Calculations on H4MgZnO4 in C2/m, monoclinic (+1.5% strain applied along the [010] axis) with HSE06@PBE yield a calculated lowest direct bandgap of 5.369 eV.

Calculations on Li9P2N in R-3m (+1.5% biaxial strain in the (10-10) plane) with PBEsol yield a calculated lowest direct bandgap of 1.303 eV.

With GW (G0W0 from PBE), we obtain for WSeTe in P63mc, hexagonal (+1% strain applied along the [11-20] axis) a calculated lowest direct bandgap of 1.681 eV.

Calculations on a nanosheet of Ga4In2Se3S3 (uniaxially strained by +6% along a shortest lattice vector, transverse dimensions unchanged) with PBEsol yield a calculated lowest direct bandgap of 1.504 eV.

Calculations on Al3Ga2InP6 in Pm, monoclinic (+0.5% biaxial strain parallel to (010)) with GLLB-SC yield a calculated lowest direct bandgap of 2.568 eV.

Calculations on ZrHfO4 in P-4m2, tetragonal (under uniaxial strain of -3% in the [001] direction, other dimensions fixed) with HSE06@PBE yield a calculated lowest direct bandgap of 6.113 eV.

Calculations on K2CuBiBr6 in Fm-3m (at 4 GPa) with WC yield a calculated lowest direct bandgap of 1.685 eV.

Calculations on TiZrSr2O6 in P4/mmm, tetragonal with HSEsol yield a calculated lowest direct bandgap of 3.664 eV.

Calculations on 6H-SiC with LDA yield a calculated lowest direct bandgap of 3.158 eV. Experimentally, SiC (3C, F-43m) has a smallest direct gap of 5.8 eV (X5v-X1c critical point transition, assigned with band calculation, reflectivity).

Calculations on Ruddlesden-Popper Ba2PbO4 in I4/mmm with GW (G0W0 from PBE) yield a calculated lowest direct bandgap of 2.494 eV.

With HSE06@PBE, we obtain for AgNaBr2 in P3m1, trigonal a calculated lowest direct bandgap of 3.018 eV.

With PBE0, we obtain for CsCl-type TlI in Pm-3m, cubic a calculated lowest direct bandgap of 2.980 eV. As measured, TlI (Cmcm) has a band gap of 2.8 eV.

Calculations on Pb3ZrTi2O9 in Cm with WC yield a calculated lowest direct bandgap of 2.498 eV.

With r2SCAN, we obtain for wurtzite GaN a calculated lowest direct bandgap of 2.351 eV. In the lab, it shows a band gap of 3.4 eV (hexagonal).

With PBE0, we obtain for ilmenite TiMgO3 (+2% biaxial strain parallel to (0001)) a calculated lowest direct bandgap of 5.824 eV. Experimentally, unstrained TiMgO3 (R-3) has a band gap of 3.7 eV (298 K).

Calculations on ZrSn2S6 in P-3m1, trigonal with HSE06@PBE yield a calculated lowest direct bandgap of 2.574 eV.